We ran r2SCAN on GaAs (F-43m) at a substitutional Zn doping level of 8.1×10²⁰ cm⁻³ (Ga-site dopant fraction x = 3.7%) (periodically repeated neutral dopants, lattice constants fixed at the undoped r2SCAN values, no SOC) (remark: not checked against measurements) and found that its Fermi level below the valence band edge is 0.248 eV and its Fermi level below the conduction band edge is 1.143 eV.
We ran TASK on r2SCAN+rVV10 geometries on 2H-phase WS2 (P63/mmc) with 4.17% V-for-W substitution (dopant concentration 7.7×10²⁰ cm⁻³) (layered bulk crystal, periodic neutral dopants, pristine r2SCAN+rVV10 cell, no SOC) (remark: not checked against measurements) and found that its Fermi level below the valence band edge (undoped host with as many holes in rigid bands) is 0.441 eV and its density of states at the Fermi level (undoped host with as many holes in rigid bands) is 3e+21 per eV per cm³.
We ran HSE06 on r2SCAN geometries on SiGe (F-43m) at a substitutional Al doping level of 8.7×10²⁰ cm⁻³ (Ge-site dopant fraction x = 3.7%) (ordered alloy, neutral dopants in a periodic supercell, undoped r2SCAN lattice parameters, without SOC) (remark: not checked against measurements) and found that its Fermi level below the valence band edge (undoped host with as many holes in rigid bands) is 0.323 eV and its density of states at the Fermi level (undoped host with as many holes in rigid bands) is 4.3e+21 per eV per cm³.
When 2H-phase WS2 (P63/mmc) with 1% P-for-S substitution (dopant concentration 3.7×10²⁰ cm⁻³) (layered bulk crystal, periodic neutral dopants, pristine r2SCAN+rVV10 cell, no SOC) is calculated with r2SCAN on r2SCAN+rVV10 geometries (remark: not checked against measurements), the Fermi level below the valence band edge is 0.244 eV and the Fermi level below the conduction band edge is 1.356 eV.
When SiGe (F-43m) with In on 6.25% of the Ge sites (1.5×10²¹ cm⁻³) (ordered alloy, periodic array of neutral dopants, at the undoped r2SCAN lattice, no spin-orbit coupling) is calculated with LAK on r2SCAN geometries (remark: not checked against measurements), the Fermi level below the valence band edge is 0.388 eV and the Fermi level below the conduction band edge is 1.339 eV.
When InP (F-43m) at a substitutional Si doping level of 6.1×10²⁰ cm⁻³ (P-site dopant fraction x = 3.12%) (periodic doping, neutral charge state, lattice vectors held at pristine r2SCAN+rVV10 values, SOC off) is calculated with r2SCAN (remark: not checked against measurements), the Fermi level below the valence band edge is 0.155 eV and the Fermi level below the conduction band edge is 1.173 eV.
We ran HSE06 on r2SCAN geometries on SiGe (F-43m) at a substitutional B doping level of 8.7×10²⁰ cm⁻³ (Ge-site dopant fraction x = 3.7%) (ordered alloy, neutral dopants in a periodic supercell, undoped r2SCAN lattice parameters, without SOC) (remark: not checked against measurements) and found that its Fermi level below the valence band edge is 0.328 eV and its Fermi level below the conduction band edge is 1.370 eV.
When Ga-doped Ge (Fd-3m, 6.8×10²⁰ cm⁻³, 1.56 at.% substitutional Ga) (periodic arrangement of neutral dopant atoms, undoped bulk r2SCAN cell dimensions, without spin-orbit coupling, E_CBM evaluated at L) is calculated with r2SCAN (remark: not checked against measurements), the Fermi level below the valence band edge (undoped host with as many holes in rigid bands) is 0.328 eV and the density of states at the Fermi level (undoped host with as many holes in rigid bands) is 3.4e+21 per eV per cm³.
We ran LAK on r2SCAN+rVV10 geometries on 2H-WSe2 (P63/mmc) with V on 2% of the W sites (3.2×10²⁰ cm⁻³) (bulk layered crystal, periodic array of neutral dopants, at the undoped r2SCAN+rVV10 lattice, no spin-orbit coupling) (remark: not checked against measurements; the sampled k-points may miss some valleys) and found that its Fermi level below the valence band edge (undoped host with as many holes in jellium) is 0.207 eV.
We ran TASK on r2SCAN geometries on Al-doped Ge (Fd-3m, 8.1×10²⁰ cm⁻³, 1.85 at.% substitutional Al) (periodic arrangement of neutral dopant atoms, undoped bulk r2SCAN cell dimensions, without spin-orbit coupling, E_CBM evaluated at L) (remark: not checked against measurements) and found that its Fermi level below the valence band edge (undoped host with as many holes in jellium) is 0.400 eV.
We ran TASK on r2SCAN geometries on Si3Ge in the P-4m2 structure with 2.08% substitution of Si by B (7.5×10²⁰ cm⁻³) (ordered alloy, periodic array of neutral dopants, site beside 4 Si, at the undoped r2SCAN lattice, site symmetry -42m, no spin-orbit coupling) (remark: not checked against measurements; another form is close in energy, and other methods may prefer it) and found that its Fermi level below the valence band edge (undoped host with as many holes in rigid bands) is 0.318 eV and its density of states at the Fermi level (undoped host with as many holes in rigid bands) is 4e+21 per eV per cm³.
When 2H-phase MoS2 (P63/mmc) with 4.17% V-for-Mo substitution (dopant concentration 7.7×10²⁰ cm⁻³) (layered bulk crystal, periodic neutral dopants, pristine r2SCAN+rVV10 cell, no SOC) is calculated with TASK on r2SCAN+rVV10 geometries (remark: not checked against measurements), the Fermi level below the valence band edge is 0.364 eV and the Fermi level below the conduction band edge is 1.529 eV.